TiWCoCu (Pmmm, No. 47), -1% axial strain in the [001] direction
functional: r2SCAN
maximum distance from Ti to its first-shell neighbors: 2.706 Å

TiMoReS6 (Cm, No. 8), external pressure of 3 GPa
functional: r2SCAN+D3(BJ)
maximum distance from Ti to its first-shell neighbors: 2.429 Å
ΔV/V: -5.313 %

Ti2NbV2Fe (C2/m, No. 12), -3% (100) biaxial strain
functional: r2SCAN
maximum distance from Ti to its first-shell neighbors: 3.132 Å
(100) out-of-plane strain: 3.192 %

Ti2W (I4/mmm), +1.5% biaxial strain in the (001) plane
functional: r2SCAN
remark: doubtful
maximum distance from Ti to its first-shell neighbors: 3.271 Å

Ti2VSi3 (Amm2, No. 38), -0.8% (100) biaxial strain
functional: r2SCAN
maximum distance from Ti to its first-shell neighbors: 2.889 Å
(100) out-of-plane strain: 0.815 %

Ti2ZnGe3 (Amm2, No. 38), +1% (100) biaxial strain
functional: r2SCAN
maximum distance from Ti to its first-shell neighbors: 3.257 Å
(100) out-of-plane strain: -0.691 %

C54 titanium disilicide (Fddd, No. 70), +1.6% (100) biaxial strain
functional: r2SCAN
maximum distance from Ti to its first-shell neighbors: 2.829 Å
(100) out-of-plane strain: -0.492 %

ordered Hf0.5Ti0.5Te2 (P2/m, No. 10), external pressure of 4.5 GPa
functional: r2SCAN+D3(BJ)
maximum distance from Ti to its first-shell neighbors: 2.759 Å
ΔV/V: -10.38 %

ordered Ti2Mo0.5W0.5C2 (Pm, No. 6), -0.75% (001) biaxial strain
functional: r2SCAN
maximum distance from Ti to its first-shell neighbors: 2.180 Å
(001) out-of-plane strain: 0.429 %

HfTi2N2 (Immm, No. 71), external pressure of 7.5 GPa
functional: r2SCAN
maximum distance from Ti to its first-shell neighbors: 2.082 Å
ΔV/V: -3.276 %

TiRh5 (Cmmm, No. 65), -2% axial strain in the [001] direction
functional: r2SCAN
maximum distance from Ti to its first-shell neighbors: 2.700 Å
average Poisson strain: 0.684 %

TiSi3C4 (Pmm2), -0.5% biaxial strain in the (001) plane
functional: r2SCAN
maximum distance from Ti to its first-shell neighbors: 2.032 Å
(001) out-of-plane strain: 0.432 %

tetragonal barium titanate (P4mm, No. 99), -1.6% (110) biaxial strain
functional: r2SCAN
remark: doubtful: two programs disagree under PBEsol
maximum distance from Ti to its first-shell neighbors: 2.207 Å

Ti3MoSi2 (Fmm2, No. 42), +2% axial strain in the [010] direction
functional: r2SCAN
maximum distance from Ti to its first-shell neighbors: 3.278 Å
average Poisson strain: -0.452 %

AlGa3TiO8 (Cm, No. 8), external pressure of 15 GPa
functional: r2SCAN
maximum distance from Ti to its first-shell neighbors: 1.971 Å
ΔV/V: -8.937 %

Ti3Mn (Immm)
functional: r2SCAN
maximum distance from Ti to its first-shell neighbors: 3.047 Å